| compound | symmetry | system | functional | remark | maximum zone-center phonon frequency (no LO-TO splitting) [1/cm] |
|---|---|---|---|---|---|
| AlInP2 | #156 | constrained to the GaAlP2 lattice | DFT (PBEsol) | without LO-TO splitting | 478 |